Task: estimate the r2SCAN result for ordered In0.5Ga1.5Sn (space group Cmmm, orthorhombic).
Answer: L* value 95, a* 0.00, CIELAB b* -1 and CIELAB chroma C* 1

Task: estimate the r2SCAN result for TaNb2Ru5 (space group Pbam).
Answer: L* value 81, a* -1, CIELAB b* -2 and CIELAB chroma C* 2

Task: estimate the r2SCAN result for ZnAl5 (space group Cm, monoclinic).
Answer: L* value 97, a* 0.00, CIELAB b* 0.00 and CIELAB chroma C* 0.00

Task: estimate the r2SCAN result for MoPdPt (space group Pmmm, orthorhombic).
Answer: L* value 82, a* 1, CIELAB b* -4 and CIELAB chroma C* 4

Q: What does r2SCAN give for NbIrZn (space group P-62m)?
A: The L* value is 80, the a* is -1, the CIELAB b* is 3 and the CIELAB chroma C* is 3.

Q: What does r2SCAN give for AuGe2 (space group Pnnm, orthorhombic)?
A: The L* value is 82, the a* is 1, the CIELAB b* is -5 and the CIELAB chroma C* is 5.

Task: estimate the r2SCAN result for ZrTaNb2 (space group P4/mmm, tetragonal).
Answer: L* value 77, a* 8, CIELAB b* 3 and CIELAB chroma C* 9

Task: estimate the r2SCAN result for Hf2Zn3Al (space group Fmmm, orthorhombic).
Answer: L* value 74, a* 1, CIELAB b* 4 and CIELAB chroma C* 4

Q: What does r2SCAN give for Ni8IrS8 (space group Fm-3m, cubic)?
A: The L* value is 79, the a* is -5, the CIELAB b* is 11 and the CIELAB chroma C* is 13.

Task: estimate the r2SCAN result for CoPdAu (space group P4/nmm, tetragonal).
Answer: L* value 84, a* 1, CIELAB b* 6 and CIELAB chroma C* 6

Task: estimate the r2SCAN result for BaCu13 (space group Fm-3c, cubic).
Answer: L* value 83, a* 2, CIELAB b* 6 and CIELAB chroma C* 6

Q: What does r2SCAN give for Ca2RhPtSn4 (space group Amm2)?
A: The L* value is 76, the a* is -1, the CIELAB b* is 0.00 and the CIELAB chroma C* is 1.

Task: estimate the r2SCAN result for CaYAg4 (space group Cmmm, orthorhombic).
Answer: L* value 75, a* -3, CIELAB b* -1 and CIELAB chroma C* 3

Q: What does r2SCAN give for Ba2PdCuZn6 (space group Fm-3m, cubic)?
A: The L* value is 80, the a* is -2, the CIELAB b* is -2 and the CIELAB chroma C* is 3.

Q: What does r²SCAN+rVV10 give for ordered TiTe0.5Se1.5 (space group Pm, monoclinic)?
A: The L* value is 65, the a* is 9, the CIELAB b* is 2 and the CIELAB chroma C* is 9.

Q: What does r2SCAN give for BaCu4Ga4 (space group I4/m, tetragonal)?
A: The L* value is 84, the a* is -2, the CIELAB b* is 2 and the CIELAB chroma C* is 3.

Q: What does r2SCAN give for Lu3Mn3Ga2Si (space group P-62m)?
A: The L* value is 77, the a* is 0.00, the CIELAB b* is 7 and the CIELAB chroma C* is 7.

Q: What does r2SCAN give for YAu2In3 (space group Pmc21, orthorhombic)?
A: The L* value is 86, the a* is 0.00, the CIELAB b* is 1 and the CIELAB chroma C* is 1.

Task: estimate the r2SCAN result for YNbSi (space group I4/mmm, tetragonal).
Answer: L* value 76, a* -2, CIELAB b* 1 and CIELAB chroma C* 3

Task: estimate the r2SCAN result for Ca3Ni4Zn2 (space group C2/m).
Answer: L* value 79, a* 0.00, CIELAB b* 1 and CIELAB chroma C* 2

Q: What does r2SCAN give for LaMg8Zn4 (space group I4/mmm, tetragonal)?
A: The L* value is 90, the a* is 1, the CIELAB b* is 1 and the CIELAB chroma C* is 2.

Q: What does r2SCAN give for ZrNbSi (space group I4/mmm, tetragonal)?
A: The L* value is 79, the a* is 0.00, the CIELAB b* is 5 and the CIELAB chroma C* is 5.

Q: What does r2SCAN give for CaAu8Zn2 (space group C2/m)?
A: The L* value is 87, the a* is -1, the CIELAB b* is 5 and the CIELAB chroma C* is 5.

Task: estimate the r2SCAN result for Mg3Pt2Sn2 (space group P63/mmc, hexagonal).
Answer: L* value 82, a* -5, CIELAB b* 3 and CIELAB chroma C* 6

Q: What does r2SCAN give for V2CAs (space group P63/mmc, hexagonal)?
A: The L* value is 78, the a* is -1, the CIELAB b* is 15 and the CIELAB chroma C* is 15.

Task: estimate the r2SCAN result for NpFe (space group Fd-3m, cubic).
Answer: L* value 86, a* -2, CIELAB b* 5 and CIELAB chroma C* 6

Task: estimate the r2SCAN result for LaTiNbIr2 (space group I-4m2).
Answer: L* value 77, a* -2, CIELAB b* 10 and CIELAB chroma C* 10

Q: What does r2SCAN give for Sc8SiTe4Se3 (space group R-3m, rhombohedral)?
A: The L* value is 63, the a* is -2, the CIELAB b* is 9 and the CIELAB chroma C* is 9.

Q: What does r2SCAN give for YPd3Au4 (space group I4/mmm, tetragonal)?
A: The L* value is 78, the a* is -1, the CIELAB b* is 0.00 and the CIELAB chroma C* is 1.

Task: estimate the r2SCAN result for La3N2S (space group P-3m1, trigonal).
Answer: L* value 46, a* -8, CIELAB b* -15 and CIELAB chroma C* 17

Q: What does r2SCAN give for TbPtIn (space group P-62m)?
A: The L* value is 76, the a* is -2, the CIELAB b* is 0.00 and the CIELAB chroma C* is 2.

Task: estimate the r2SCAN result for ZrCu4Si2 (space group P42/mnm, tetragonal).
Answer: L* value 74, a* 1, CIELAB b* 2 and CIELAB chroma C* 2